Calculated properties

Calculations on ScCu<sub>2</sub>Al (Fm-3m, No. 225) with HSE06 yield an electronic density of states near the Fermi level (within about 0.2 eV) of 0.288 states/eV per atom and a mean Fermi velocity ⟨v<sub>F</sub>⟩ of 7.310 10⁵ m/s.